{"formula": "(100)-oriented HfTiO4 surface", "sg": "C2/m, no. 12", "case": "10.0 Å thick", "xc": "PBEsol", "electron affinity χ [eV]": 4.0}
{"formula": "(110)-oriented Sc3Al2N5 surface", "sg": "I4/mmm, no. 139", "case": "6.5 Å thick", "xc": "PBEsol", "electron affinity χ [eV]": 2.7}
{"formula": "Ga2TeSe", "case": "nanosheet", "xc": "PBE+D3(BJ)", "remark": "doubtful", "electron affinity χ [eV]": 3.6}
{"formula": "(010)-oriented GaAl3N4 surface", "sg": "Cm, no. 8", "case": "7.8 Å thick", "xc": "PBE", "electron affinity χ [eV]": 3.2}
{"formula": "(0001)-oriented K3P surface", "sg": "P63/mmc, no. 194", "case": "19.4 Å thick", "xc": "LDA", "electron affinity χ [eV]": 2.0}
{"formula": "trigonal Te", "sg": "P3121", "case": "(0001) surface, 17.9 Å film", "xc": "HSE03", "electron affinity χ [eV]": 5.0, "experimental value": "Te (P3121): electron affinity = 4.44 eV (298 K)"}
{"formula": "Ge3Si", "sg": "Imm2", "case": "(010) surface, 19.6 Å film, hydrogen-capped", "xc": "PBEsol", "electron affinity χ [eV]": 3.9}
{"formula": "(11-20)-oriented GeSiCSn surface", "sg": "R3m, no. 160", "case": "7.5 Å thick", "xc": "PBE", "electron affinity χ [eV]": 4.3}
{"formula": "Bi5SbSeTe8", "sg": "Cm, no. 8", "case": "nanosheet, 1 layer thick", "xc": "PBE+D3(BJ)", "electron affinity χ [eV]": 4.4}
{"formula": "(10-10)-oriented Al5GaN6 surface", "sg": "P31m, no. 157", "case": "4.7 Å thick", "xc": "LDA", "electron affinity χ [eV]": 3.7}
{"formula": "InSbSTe2", "sg": "R3m", "case": "sheet, 1 layer", "xc": "PBEsol+D3(BJ)", "remark": "doubtful", "electron affinity χ [eV]": 5.2}
{"formula": "(11-20)-oriented In2GaN3 surface", "sg": "P3m1, no. 156", "case": "6.8 Å thick", "xc": "HSE06", "electron affinity χ [eV]": 4.3}